Computed values

monoclinic zirconium niobium nitride Zr3Nb2N5 (C2/m), (100) slab, t_film = 9.2 Å by HSE -> work function 4.4 eV